Computed values

- RuBa<sub>2</sub>O<sub>2</sub>Se<sub>2</sub> (C2/m): GGA-PBEsol Voigt–Reuss–Hill shear modulus 28.42 GPa, VRH Young's modulus 73.14 GPa, highest spin moment of any atom 1.120 μ_B, Poisson's ratio ν<sub>H</sub> in the Hill approximation 0.287